formula & symmetry & case & method & sulfur donor binding energy below the conduction band edge with the HSE06 hybrid functional [eV] & defect acceptor charge transition level (CTL) relative to E_V from the HSE06 hybrid functional [eV] & deepest defect level from the nearest band edge (HSE06) [eV] \\
\hline
orthorhombic MgZnAl₂As₂Te₂ & Pmc2₁, #26 & S-for-As substitution & the study of a defect in HSE06 (with r2SCAN's lattice and size correction) & 0.27 & 1.96 & 0.27 \\
hexagonal Ga₂Al₇As₉ & P6₃cm, #185 & S-for-As substitution & the study of a defect in HSE06 (with r2SCAN+rVV10's lattice and size correction) & 0.21 & 2.00 & 0.21 \\